DFT results

dried amorphous SiO2, with strained, exposed Si and 1.4 free OH per nm², N atom (in C6H16NSi; bonded to 2 C and Si) of reacted SiH3(NiPr2) (split into C6H16NSi (on O) and H (on Si)), coverage 0.69 per nm² by r2SCAN on r2SCAN+rVV10 geometries (remark: one small patch, and a learned potential made the glass; the surface is metastable, as it has a lower form; other products may be lower) -> Bader charge of N (ground state) -1.56 e, Bader charge of N (with the core hole, counting its charge) -1.35 e, adsorbate's gain of Bader electrons with the core hole (which overstates the charge transfer) 0.09
reaction C2H6* → 2 CH3* on Mo/N-terminated β-Mo2N(001) by RPBE//rev-vdW-DF2 (remark: the reactant is unbound in this method, so this means little) -> activation barrier from the adsorbed reactant 2.66 eV
adlayer of tmeda on Co/Si-terminated CoSi2(110), 1.62 nm² cell, tmeda: tetramethylethylenediamine by r2SCAN+rVV10//rev-vdW-DF2 (remark: not checked against measurements) -> mean adsorption energy per adsorbate (negative if bound) (0.6 per nm²) -1.71 eV, mean adsorption energy per adsorbate (negative if bound) (1.2 per nm²) -1.57 eV, mean adsorption energy per adsorbate (negative if bound) (1.9 per nm²) -1.27 eV, mean adsorption energy per adsorbate (negative if bound) (2.5 per nm²) -1.13 eV
alpha-Al2O3 (space group R-3c), vacancy of Al next to interstitial H, charge -2, atom: Al with 6 O at 1.84 to 1.98 Å, 2.5 Å from the defect by HSE06 ΔSCF on r2SCAN geometries (remark: such values missed their lab check, which had only other elements) -> core-level Al 2p binding-energy shift (relative to the perfect crystal) -1.42 eV
third transition state in the aqueous cleavage of the In-O bond of [In(OH)3-OSi(OH)3]⁻ (a cluster model of a silicate of In) by HCl, 3 further explicit waters, etchant at 1 mol/L, its parts already together, a path on which the metal first binds the new group; at this point: In-O breaks by B3LYP-D4/C-PCM -> In-O distance (bond to the leaving group) 3.145 Å, magnitude of the imaginary frequency 40 cm-1
gas-phase reaction BH2(NEt2) → BH + HNEt2 by CCSD(T)//PBE0-D3(BJ) (remark: not checked against measurements) -> reaction enthalpy at 298 K 487.4 kJ/mol
SiF₂CH₃* → CH₃* + SiF₂* on Si-terminated TaSi₂(101̄2) by optB88-vdW//rev-vdW-DF2 (remark: the same calculation in rev-vdW-DF2 missed its lab check) -> activation barrier from the adsorbed reactant 0.78 eV
an isolated pair of neutral C and Na atoms, lowest electronic state found, spin-unrestricted by scalar-relativistic r2SCAN -> net number of unpaired spins (1.3 Å apart) 1, net number of unpaired spins (1.4 Å apart) 3, net number of unpaired spins (1.5 Å apart) 3, net number of unpaired spins (1.6 Å apart) 3, net number of unpaired spins (1.8 Å apart) 3, net number of unpaired spins (2 Å apart) 3
the reaction RhH(CO)4* → RhH(CO)3* + CO* on Rh(111) by RPBE//rev-vdW-DF2 (remark: a bond is so stretched that an adsorbate may be little more than its pieces; the barrier may be far too high, as the path may not begin at the reactant's lowest pose; it probably has a faster way to split) -> activation barrier from the adsorbed reactant 0.22 eV
Ir (space group Fm3̄m), freestanding 1.78 nm thick membrane with (111) surface orientation, made, 8 atomic planes, ordered array of 7.8 O adatoms per nm² on the upper surface, at 300 K, current flow in the [101̄] direction by RPBE on rescaled r2SCAN geometries (remark: not checked against measurements) -> ballistic conductance per width 31.5 G₀/nm, ballistic conductance per cross-sectional area 1.36 ×10¹⁵ S/m², ratio to the bulk's ballistic conductance per area 0.681, ratio to the bulk's conductivity (at the same constant relaxation time) 0.474, ratio to the clean film's ballistic conductance (along the same crystal direction) 0.802
diamond cubic Si (space group Fd3̄m), substitutional Tl atom (Tl(Si)), charge 0, spin 1/2, about C3v symmetry, nucleus: Si with 4 Si at 2.35 to 2.36 Å, 5.82 Å from the atom with the most spin, mean of 3 alike by PBEsol on HSE06 geometries (remark: probably depends on the cell's size; the isotropic part lacks core polarization) -> isotropic ²⁹Si hyperfine coupling a -2.56 MHz, axial ²⁹Si hyperfine coupling b (A∥ = a + 2b) -1.49 MHz
interstitial oxygen in amorphous indium gallium zinc oxide (In:Ga:Zn = 10:1:1), site-averaged, EF at the CBM, relative to ½O₂ by HSE06 (relaxed in HSE06) (remark: a learned potential made the glass; not checked against measurements, and a related check on crystals missed) -> formation energy (charge 0) 0.91 eV, formation energy (charge -1) 0.64 eV, formation energy (charge -2) -0.31 eV
β-Si₃N₄(0001) with 6.0 NH₂/nm² and 6.0 NH/nm², cell's unreacted N-H bonds (23, held in place) around the step N-H* + SiMe3Cl → N-SiMe3* + HCl, supercell cross-section 1.5 nm² by PBEsol Born charges (remark: not checked against measurements; the product may have lower forms; rough, from few k-points) -> summed infrared intensity of their stretches (after the step, field normal to the surface) 223 km/mol
Si₂N₂O (space group Cmc2₁), antisite N on the O sublattice (N(O)), charge -1, atom: Si with 4 N at 1.62 to 1.77 Å, 1.6 Å from the defect by r²SCAN -> Bader charge of Si (ground state) 3.08 e, change in the Bader charge of Si (from the perfect crystal) -0.05 e
Co (0001), bare, reaction [C6H5N]H* + HfCl4 → [C6H5N]HfCl3* + HCl at a full inhibitor layer of aniline (bound by aniline → C6H6N* + ½ H2; 2.0 per nm²), simulation cell cross-section 1.47 nm² by rev-vdW-DF2//r2SCAN+rVV10 (remark: not checked against measurements; the separated products may be too high) -> reaction energy (from the separated reactants to the separated products) -0.56 eV
elementary step CH₃I* + * → CH₃* + I* on Mo(111) by harmonic transition-state theory on rev-vdW-DF2 (remark: this method missed its lab check on barriers) -> log10 of the forward rate constant in s⁻¹ (200 °C) 11.6, log10 of the forward rate constant in s⁻¹ (300 °C) 11.7, log10 of the forward rate constant in s⁻¹ (400 °C) 11.7, log10 of the backward rate constant in s⁻¹ (300 °C, per site at unit coverages) -6.7, log10 of the reaction probability per collision from the gas (300 °C) 0.0